* Nb$_{10}$FeCo [I4/mmm]: r2SCAN magnetic moment 0.13 μB per atom
* VMnCo$_{4}$Ga$_{2}$ [R3m], R3m order with 25% unlike pairs: PBEsol formation enthalpy -0.24 eV per atom
* Sr$_{2}$ZnO$_{2}$I$_{2}$ [C2/m]: r2SCAN volume per atom 25.1 Å^3/atom
* Sc$_{2}$FeCo$_{3}$ [R$\bar{3}$m], +0.8% biaxial strain in the (0001) plane: HSE06 density of states within about 0.2 eV of the Fermi energy 0.339 states/eV per atom, spin polarisation of the electronic states near the Fermi level -31.06 %, largest atomic spin magnetic moment 2.865 Bohr magnetons
* LaYRe$_{2}$CSi$_{2}$ [Cm]: PET-OMat-S (machine-learned potential) volume per atom 18.2 Å^3/atom
* Sc$_{2}$ZrPd [P4/mmm], +0.5% biaxial strain in the (001) plane: TASK (remark: doubtful: the average over energy may be far from the value at the Fermi level itself, and can even change the other way) density of states within about 0.2 eV of the Fermi energy 0.994 states/eV per atom
* PdPt4 [C2/m], at 4 GPa: PBEsol density of states within about 0.2 eV of the Fermi energy 1.795 states/eV per atom
* germyl chloride [Cmc2$_{1}$], +2% biaxial strain in the (001) plane: HSE06+BSE binding energy E$_{b}$ of the lowest-energy direct exciton 1.633 eV, lowest optically allowed excitonic transition energy 4.678 eV, BSE refractive index at 589 nm 1.768
* CdPbMg2O4 [Pmm2]: r²SCAN+rVV10 a 5.732 Å, lattice parameter b 5.803 Å, lattice parameter c 3.843 Å, density 5.615 g/cm^3, mean nearest-neighbour (NN) spacing 2.062 Å
* Ru$_{2}$As$_{2}$TeSe [P$\bar{1}$], on the lattice of Fe2As2TeSe: PBEsol electron band mass 0.85 m_e
* SrCaO2 [R-3m], +2% biaxial strain in the (0001) plane, other dimensions held: TASK directionally averaged hole effective mass (harmonic mean) 1.102 m_e
* Zr4FeIr3 [I4/mmm]: PBEsol density 12.12 g/cm^3, mean nearest-neighbour (NN) spacing 2.782 Å, a 4.615 Å, lattice parameter c 12.82 Å, average Zr-site bond length (14 nearest neighbors) 2.996 Å
* Sn$_{2}$BAs [Cmcm]: PET-OMAD-S (machine-learned potential) VRH shear modulus G 15.35 GPa, E$_{Hill}$ 42.68 GPa, Poisson's ratio (Voigt–Reuss–Hill average) 0.390, aggregate compressional wave velocity V$_{P}$ 3.546 km/s, aggregate shear-wave velocity V$_{S}$ 1.504 km/s, Debye temperature from elastic constants 187.2 K
* Cu$_{2}$SnTe$_{3}$ [Cc], -1% uniaxial strain along [001]: r2SCAN density of states within about 0.4 eV of the Fermi energy 0.181 states/eV per atom, strain energy E$_{s}$ 0.598 meV/atom, uniaxial stress σ (positive in tension) -0.618 GPa
* Sn$_{7}$STe$_{6}$ [C2/m]: PBEsol volume per atom 29.9 Å^3/atom
* CaHgAl$_{4}$Ge$_{2}$ [R$\bar{3}$m]: PET-OMat-S (machine-learned potential) VRH shear modulus G 22.67 GPa, E$_{Hill}$ 59.53 GPa, elastic stiffness constant C$_{11}$ 87.70 GPa, elastic stiffness constant C$_{12}$ 37.36 GPa, elastic stiffness constant C$_{13}$ 39.77 GPa, elastic stiffness constant C$_{33}$ 70.45 GPa
* BaVO$_{3}$ [Pm$\bar{3}$m]: SCAN density of states within about 0.2 eV of the Fermi energy 0.310 states/eV per atom, spin polarisation of the electronic states near the Fermi level 99.74 %, largest atomic spin magnetic moment 1.042 Bohr magnetons
* Cr$_{2}$Fe [Cmcm]: r2SCAN magnetic moment 0.72 μB per atom
* IrAu$_{7}$ [Fm$\bar{3}$m]: PBEsol formation enthalpy 0.18 eV per atom
* Sc$_{4}$ZrAg$_{5}$ [P4/mmm]: HSE12s volume per atom 20.4 Å^3/atom
* CmO$_{2}$ [Fm$\bar{3}$m]: r2SCAN volume per atom 13.2 Å^3/atom
* Ga$_{4}$As$_{3}$N [Pm$\bar{3}$m]: PBEsol (remark: doubtful) density of states within about 0.2 eV of the Fermi energy 0.484 states/eV per atom
* wolframite-type MnMoO4 [P2/c]: PBEsol+U magnetic moment 0.83 μB per atom
* chalcopyrite magnesium germanium arsenide: MACE-MPA-0 (machine-learned potential) formation enthalpy -0.27 eV per atom